DFT results

crystal; symmetry; case; method; average volume per atom [Å³ per atom]
Cu₂Se₂SiTe₂Zn; Fmm2, No. 42; under uniaxial strain of -1% in the [001] direction; r2SCAN; 23.7